| Formula | Space group | Case | Theory | Result |
|---|---|---|---|---|
| NbSnS$_3$Se | P3m1 | - | r²SCAN+rVV10 | density of states within about 0.2 eV of the Fermi level 0.390 states/eV per atom |
| Hg$_2$PF | R3m | at a pressure of 6 GPa | r²SCAN+rVV10 | density of states within about 0.2 eV of the Fermi level 0.124 states/eV per atom |
| PaIr$_3$ | Pm$\bar{3}$m | (001) in-plane biaxial strain of +2.4%, no out-of-plane cell relaxation | WC | density of states within about 0.2 eV of the Fermi level 0.521 states/eV per atom; mean Fermi velocity 5.791 10⁵ m/s |
| layered perovskite Sr$_2$RuO$_4$ | - | - | LDA | density of states within about 0.2 eV of the Fermi level 0.504 states/eV per atom; largest spin moment on one atom 0.000 μB |
| ZrMoSe4 | P2/m | - | LDA | density of states within about 0.2 eV of the Fermi level 0.678 states/eV per atom; largest spin moment on one atom 0.000 μB |
| AlGaCdS4 | - | sheet, on the lattice of AlGaMgS4 | optB88-vdW | density of states within about 0.2 eV of the Fermi level 0.275 states/eV per atom |
| Ti$_5$Al$_2$C$_3$ MAX phase | - | (0001) in-plane biaxial strain of +3%, no out-of-plane cell relaxation | revTPSS | density of states within about 0.2 eV of the Fermi level 0.318 states/eV per atom |
| PbSnSe$_3$ | - | 2D slab | r²SCAN+rVV10 | density of states within about 0.2 eV of the Fermi level 0.338 states/eV per atom |